Relaxed structures from a DFT study of one C atom on free-standing monolayer 1H-MoS2 with two S vacancies, one in each face and as close as they can be

They can include metastable forms, forms that only their symmetry keeps from distorting, and reference structures, such as a clean host or a free molecule. Many lattices were held, and may come from another functional. Learned potentials proposed many of the starting structures, and made any amorphous part.

A sheet (1 C, 27 Mo and 52 S atoms), relaxed in r2SCAN+rVV10:
80
Lattice="14.2902 8.2505 0 -14.2902 8.2505 0 0 0 17" pbc="T T F"
S -1.575 2.73 6.931
S 1.573 2.73 6.931
S -4.771 2.753 6.938
S 4.768 2.753 6.938
S -6.36 5.505 6.941
S -3.179 5.503 6.936
S 3.176 5.502 6.935
S 6.358 5.505 6.94
S -11.14 8.249 6.931
S -1.59 8.242 6.941
S 1.587 8.241 6.94
S 11.138 8.248 6.931
S -7.937 8.251 6.936
S -4.765 8.25 6.943
S 4.762 8.251 6.942
S 7.935 8.251 6.935
S -6.344 11.004 6.941
S -3.178 10.998 6.936
S -0.002 10.994 6.938
S 3.175 10.998 6.935
S 6.342 11.005 6.941
S -1.578 13.772 6.931
S 1.576 13.773 6.931
S -9.547 5.512 6.952
S -0.002 5.478 6.952
S 9.545 5.511 6.952
Mo -1.603 0.925 8.49
Mo 1.6 0.924 8.49
Mo -0.001 3.633 8.509
Mo -6.36 3.671 8.497
Mo -3.173 3.669 8.488
Mo 3.171 3.669 8.488
Mo 6.357 3.671 8.497
Mo -11.145 6.434 8.509
Mo -7.946 6.424 8.502
Mo -4.766 6.415 8.5
Mo -1.593 6.408 8.502
Mo 1.59 6.408 8.501
Mo 4.764 6.415 8.499
Mo 7.944 6.424 8.502
Mo 11.143 6.434 8.509
Mo -9.528 9.163 8.489
Mo -6.354 9.169 8.5
Mo -3.175 9.167 8.5
Mo -0.001 9.159 8.497
Mo 3.172 9.167 8.499
Mo 6.351 9.169 8.499
Mo 9.526 9.163 8.488
Mo -4.755 11.919 8.502
Mo -1.593 11.919 8.489
Mo 1.59 11.92 8.488
Mo 4.753 11.919 8.501
Mo -0.001 14.651 8.491
C -0.001 0 9.158
S -4.765 2.75 10.044
S 4.762 2.75 10.044
S -0.001 11 10.044
S -1.596 2.707 10.069
S 1.594 2.707 10.069
S -9.544 5.509 10.057
S -6.358 5.502 10.059
S -3.18 5.492 10.06
S -0.001 5.482 10.057
S 3.177 5.492 10.06
S 6.356 5.503 10.059
S 9.541 5.509 10.057
S -1.588 8.245 10.059
S 1.586 8.245 10.059
S -11.15 8.278 10.069
S -7.946 8.257 10.06
S -4.765 8.25 10.058
S 4.762 8.251 10.057
S 7.944 8.257 10.06
S 11.147 8.278 10.069
S -6.348 11.004 10.059
S -3.168 11.002 10.06
S 3.166 11.003 10.059
S 6.345 11.004 10.059
S -1.548 13.766 10.069
S 1.546 13.766 10.069
